First-principles data

Formula & Symmetry & System & Method & Remark & Result \\
\hline
monoclinic Sb₄O₅Cl₂ & P2₁/c & mobile electrons & HSE06 + spin-orbit coupling & - & peak thermoelectric power factor per relaxation time at 600 K 17 ×10¹⁰ W/(m K² s) \\
MgV2O6 & C2/c & holes & HSE06 + spin-orbit coupling & - & peak thermoelectric power factor per relaxation time at 300 K 11 ×10¹⁰ W/(m K² s); peak thermoelectric power factor per relaxation time at 600 K 18 ×10¹⁰ W/(m K² s); peak thermoelectric power factor per relaxation time at 900 K 20 ×10¹⁰ W/(m K² s) \\
TlIn3S5 & C2/m & holes & r²SCAN + spin-orbit coupling & - & peak thermoelectric power factor per relaxation time at 600 K 22 ×10¹⁰ W/(m K² s); peak thermoelectric power factor per relaxation time at 900 K 35 ×10¹⁰ W/(m K² s) \\
InSiS3 & C2/m & holes & HSE06 + spin-orbit coupling & - & peak thermoelectric power factor per relaxation time at 300 K 14 ×10¹⁰ W/(m K² s); peak thermoelectric power factor per relaxation time at 600 K 22 ×10¹⁰ W/(m K² s); peak thermoelectric power factor per relaxation time at 900 K 26 ×10¹⁰ W/(m K² s) \\
HBO2 & P21/c & electrons & r²SCAN + spin-orbit coupling & - & peak thermoelectric power factor per relaxation time at 600 K 12 ×10¹⁰ W/(m K² s); peak thermoelectric power factor per relaxation time at 900 K 24 ×10¹⁰ W/(m K² s) \\
tetragonal GaBiSr₂O₆ & I4/m & holes in the valence band & HSE06 + spin-orbit coupling & - & peak thermoelectric power factor per relaxation time at 300 K 35 ×10¹⁰ W/(m K² s); peak thermoelectric power factor per relaxation time at 600 K 60 ×10¹⁰ W/(m K² s); peak thermoelectric power factor per relaxation time at 900 K 67 ×10¹⁰ W/(m K² s) \\
triclinic Nb₂Ba₆O₁₁ & P1 & mobile electrons & r²SCAN + spin-orbit coupling & - & peak thermoelectric power factor per relaxation time at 300 K 6.9 ×10¹⁰ W/(m K² s); peak thermoelectric power factor per relaxation time at 600 K 9.9 ×10¹⁰ W/(m K² s); peak thermoelectric power factor per relaxation time at 900 K 9.7 ×10¹⁰ W/(m K² s) \\
hexagonal NiWP₂ & P6₃/mmc & mobile electrons & r²SCAN + spin-orbit coupling & The undoped crystal's own electrons and holes change the coefficient by 10 μV/K or more up to 10²¹ per cm³ at 300 K, up to 10²¹ at 600 K and up to 10²¹ at 900 K, and the second set's often at heavier doping and lower temperature too. Those values hang on the overlap, and on giving electrons and holes the same relaxation time. r2SCAN can close a real gap. HSE06 gives these bands no gap & peak thermoelectric power factor per relaxation time at 600 K 0.78 ×10¹⁰ W/(m K² s) \\
orthorhombic SnGaZnSb₃ & Imm2 & holes in the valence band & r²SCAN + spin-orbit coupling & The undoped crystal's own electrons and holes change the coefficient by 10 μV/K or more up to 10¹⁹ per cm³ at 300 K, up to 10²⁰ at 600 K and up to 10²⁰ at 900 K, and the second set's often at heavier doping and lower temperature too. Those values, of which some even have their sign reversed, hang on the gap, and on giving electrons and holes the same relaxation time. r2SCAN can close a real gap & peak thermoelectric power factor per relaxation time at 900 K 35 ×10¹⁰ W/(m K² s) \\
triclinic VAlO₄ & P1̄ & mobile electrons & r²SCAN + spin-orbit coupling & The electrons are so heavy that they may hop rather than move in bands, which the calculation assumes & peak thermoelectric power factor per relaxation time at 300 K 3.5 ×10¹⁰ W/(m K² s); peak thermoelectric power factor per relaxation time at 600 K 3.9 ×10¹⁰ W/(m K² s); peak thermoelectric power factor per relaxation time at 900 K 3.8 ×10¹⁰ W/(m K² s) \\
monoclinic Bi₂SiO₅ & C2/c & mobile electrons & r²SCAN + spin-orbit coupling & - & peak thermoelectric power factor per relaxation time at 600 K 10 ×10¹⁰ W/(m K² s); peak thermoelectric power factor per relaxation time at 900 K 11 ×10¹⁰ W/(m K² s) \\
melilite-type Be₂La₂GeO₇ & - & mobile electrons & HSE06 + spin-orbit coupling & - & peak thermoelectric power factor per relaxation time at 300 K 3.0 ×10¹⁰ W/(m K² s); peak thermoelectric power factor per relaxation time at 600 K 7.9 ×10¹⁰ W/(m K² s); peak thermoelectric power factor per relaxation time at 900 K 14 ×10¹⁰ W/(m K² s) \\
monoclinic Mg₂BaSi₂O₇ & C2/c & holes in the valence band & r²SCAN + spin-orbit coupling & The holes are so heavy that they may hop rather than move in bands, which the calculation assumes & peak thermoelectric power factor per relaxation time at 300 K 4.2 ×10¹⁰ W/(m K² s) \\
monoclinic Nb₂Ca₄O₉ & P2₁/c & holes in the valence band & HSE06 + spin-orbit coupling & The holes are so heavy that they may hop rather than move in bands, which the calculation assumes & peak thermoelectric power factor per relaxation time at 300 K 6.6 ×10¹⁰ W/(m K² s); peak thermoelectric power factor per relaxation time at 600 K 7.0 ×10¹⁰ W/(m K² s); peak thermoelectric power factor per relaxation time at 900 K 6.9 ×10¹⁰ W/(m K² s) \\
monoclinic CsTh₂P₃O₁₂ & C2/c & holes in the valence band & r²SCAN + spin-orbit coupling & - & peak thermoelectric power factor per relaxation time at 300 K 6.6 ×10¹⁰ W/(m K² s); peak thermoelectric power factor per relaxation time at 600 K 9.1 ×10¹⁰ W/(m K² s); peak thermoelectric power factor per relaxation time at 900 K 9.7 ×10¹⁰ W/(m K² s) \\
Cs2CdFe(CN)6 & Fm-3m & electrons & HSE06 + spin-orbit coupling & - & peak thermoelectric power factor per relaxation time at 600 K 15 ×10¹⁰ W/(m K² s); peak thermoelectric power factor per relaxation time at 900 K 31 ×10¹⁰ W/(m K² s) \\